Calculated properties

| formula | system | functional | remark | net Cu loading per cycle at T = 300 °C [atoms/nm²] | net Cu loading per cycle at T = 400 °C [atoms/nm²] |
|---|---|---|---|---|---|
| thermal ALD of Cu on Cu(111) from [CuI]3, then (CH3)2NNH2 | doses: 10 Pa for 2 s then 100 Pa for 10 s, with 5 s purges | a mean-field microkinetic model on optB88-vdW//rev-vdW-DF2 (worse than guessing on published processes) | this model missed its lab check; growth may be false or begin too cold, as the functionals may put it too far downhill; unlimited, CVD-like growth from an endless supply of gas | 0.20 | 4.4 |